Simulation summary

HSE06 gives the (10-11) surface plane of Ga8ZnNi6 [R-3] (11.1 Å film) (remark: doubtful: it includes the strain energy of another functional's geometry) a surface energy of 1.7 J/m².

MACE-MPA-0 (machine-learned potential) predicts that Au2Rh3IrLa4 [Cm] has an energy of formation of -0.8 eV per atom.

optPBE-vdW gives chi-Co3W a density of states within about 0.4 eV of the Fermi level of 0.866 states/eV per atom, a spin polarisation near the Fermi level of -6.40 % and a largest spin moment on one atom of 0.361 μB.

GGA-PBEsol gives Hg4Cd3MgSe8 [C2] a mean electron mass of 0.45 electron masses.

SevenNet-l3i5 (machine-learned potential) predicts that CsH2N [P21/m] (remark: doubtful: it relaxed to a cell whose proportions differ from the given one's by over 8%) has a volume of 20 Å³ per atom.

GGA-PBEsol predicts that the (11-20) surface of MnCoGe [P63/mmc] (8.0 Å film) has a density of states within about 0.2 eV of the Fermi level of 0.882 states/eV per atom, a spin polarisation near the Fermi level of -7.22 % and a largest spin moment on one atom of 2.721 μB.

vdW-DF-cx predicts that the (100) surface plane of NiIr4 [I4/m] (8.9 Å film) has a density of states within about 0.2 eV of the Fermi level of 1.321 states/eV per atom.

In the lab, bulk In (I4/mmm) shows a band gap of 0 eV (a metal, no gap). HSE06 gives the (11-20) surface plane of In [P63/m] (8.8 Å film) a calculated band gap of 0.0 eV.

GGA-PBEsol predicts that a sulfur-for-bromine substitution (S_Br) (site 1 of 3) in InCsBr3 [P-1] (1 in 18) has a net spin moment of the cell of 1 μB and a largest spin moment on one atom of 0.260 μB.

SCAN0 predicts that a palladium-for-nickel substitution (Pd_Ni) in NiLi2O3 [C2/m] (1 in 12) has a calculated widest gap near the Fermi level of 3.867 eV and a calculated gap between filled and empty levels of 3.867 eV.

TM predicts that GaAlNP [P-4m2] has a density of states within about 0.4 eV of the Fermi level of 0.105 states/eV per atom.

MACE-MPA-0 (machine-learned potential) predicts that the (100) surface plane of AuAsO4 [I-4] (9.0 Å film) has a surface energy of 0.3 J/m².

LDA predicts that the (010) surface plane of NiMoB2 [P21/m] (9.1 Å film) has a work function of 5.1 eV.

HSE06 gives InPt4Fe3 [Pmmm] a density of states within about 0.4 eV of the Fermi level of 0.283 states/eV per atom, a spin polarisation near the Fermi level of -33.19 % and a largest spin moment on one atom of 3.620 μB.

HSE06 predicts that the (11-20) surface plane of Cd4Se3Te [R3m] (8.7 Å film) has a surface energy of 0.3 J/m².

rev-vdW-DF2 gives a (100) thin film of Au5Ni (about 13 Å thick ({100} on the underlying tetragonal axes), with Ag for the outermost Au) a density of states within about 0.2 eV of the Fermi level of 0.494 states/eV per atom.